DFT results

Task: estimate the SOGGA result for a Ni_Pt[0] center in RuPtNiAl3 (P4mm) (24 atoms per supercell).
Answer: electronic density of states near the Fermi level (within about 0.4 eV) 0.350 states/eV per atom

Task: estimate the optPBE-vdW result for Sc5Bi4Te (I4/mmm).
Answer: electronic density of states near the Fermi level (within about 0.4 eV) 0.386 states/eV per atom